First-principles data

Pd4Ge4SeS3 [P1]; PBEsol; ΔE_mix vs. Pca21 PdGeS and Pca21 PdGeSe 7.410 meV/atom